Computed values

Within DFT (r2SCAN), Co2Fe7 (No. 164) is found to have a maximum atomic magnetic moment μ_max of 2.88 μ_B, a magnetization of 2.50 T, an absolute spin polarisation at the Fermi level of 22 % and an energy by which FM order is favored over the best competing order of 149 meV per magnetic atom.
Hf5Ge3 (I4/mcm) was studied in DFT (r2SCAN), where its bulk elastic modulus equals 139 GPa.